First-principles data

According to DFT (PBEsol), Zn₅CdS₅Se [P3m1, no. 156] has a crystallographic density Dx of 4.548 g/cc, an avg. NN distance rNN of 2.345 Å, a unit-cell edge length a of 3.865 Å, a unit-cell parameter c of 19.15 Å and an average distance from the Zn site to its 4 nearest neighbors of 2.357 Å.

According to r2SCAN meta-GGA, LiPt₃Sr₂As₄ [P4̄m2, no. 115] has a crystallographic density Dx of 8.839 g/cc, an avg. NN distance rNN of 2.702 Å, a unit-cell edge length a of 4.443 Å, a unit-cell parameter c of 10.15 Å and an average distance from the As site to the atoms in its nearest-neighbour shell of 2.560 Å.

At the HSE06 hybrid DFT level, Cs₂SiF₂Br₂Cl₂ [Fmmm, no. 69] shows a crystallographic density Dx of 3.294 g/cc, an avg. NN distance rNN of 2.401 Å and a unit-cell parameter c of 10.79 Å.

According to r2SCAN meta-GGA, CaPbGe2O6 [Fm-3m] has a crystallographic density Dx of 7.418 g/cc, an avg. NN distance rNN of 2.055 Å, a unit-cell edge length a of 7.591 Å and an average distance from the Ca site to its 12 nearest neighbors of 2.684 Å.

At the DFT (PBEsol) level, Zn₃Ni₇ [C2/m, no. 12] (alternating spin-up and spin-down (010) planes) (remark: doubtful: a label or description may not fit the structure that was computed) shows a crystallographic density Dx of 9.167 g/cc and an avg. NN distance rNN of 2.455 Å.

According to r2SCAN meta-GGA, MnZnF4 [Pnc2] (remark: not the ground state) has a crystallographic density Dx of 4.505 g/cc, an avg. NN distance rNN of 2.018 Å, a unit-cell edge length a of 5.252 Å, a cell parameter along the b axis of 4.823 Å, a unit-cell parameter c of 5.715 Å and a shortest Zn–X distance (X any atom) of 2.007 Å.

According to r2SCAN meta-GGA, Ag₂PbGeO₄ [I222, no. 23] has a crystallographic density Dx of 7.829 g/cc, an avg. NN distance rNN of 2.008 Å, a unit-cell edge length a of 5.946 Å, a cell parameter along the b axis of 6.036 Å, a unit-cell parameter c of 6.614 Å and an average distance from the Pb site to its 4 nearest neighbors of 2.666 Å.

At the r2SCAN meta-GGA level, L12 Al₃Ti (-0.75% (001) biaxial strain) shows a crystallographic density Dx of 3.498 g/cc, an avg. NN distance rNN of 2.775 Å, a shortest Al–X distance (X in the first shell) of 2.775 Å, a longest Al bond length in the first coordination shell of 2.792 Å and a relative change in the (001) interplanar spacing of 0.459 %. In the lab, unstrained Al3Ti (I4/mmm) shows a density of 3.4 g/cm³.

According to r2SCAN meta-GGA, HfGaNaTe₄ [Cm, no. 8] has a crystallographic density Dx of 5.728 g/cc, an avg. NN distance rNN of 2.829 Å, a unit-cell edge length a of 15.44 Å, a cell parameter along the b axis of 4.023 Å, a unit-cell parameter c of 7.368 Å and a lattice parameter β (conventional cell) of 98.07 °.

At the DFT (PBEsol) level, NbSrB₄ [P6/mmm, no. 191] shows a crystallographic density Dx of 5.646 g/cc, an avg. NN distance rNN of 2.089 Å, a unit-cell edge length a of 3.120 Å, a unit-cell parameter c of 7.807 Å and an average distance from the Sr site to its 12 nearest neighbors of 2.890 Å.

According to rev-vdW-DF2, VSn₃S₃Se₅ [P3m1, no. 156] has a crystallographic density Dx of 5.504 g/cc, an avg. NN distance rNN of 2.681 Å, a unit-cell edge length a of 3.678 Å, a unit-cell parameter c of 23.13 Å and an average distance from the Sn site to its 6 nearest neighbors of 2.753 Å.

At the DFT (PBEsol) level, MoAs [P6₃/mmc, no. 194] shows a crystallographic density Dx of 8.988 g/cc, an avg. NN distance rNN of 2.537 Å, a unit-cell edge length a of 3.296 Å, a unit-cell parameter c of 6.711 Å and an average distance from the As site to its 6 nearest neighbors of 2.537 Å.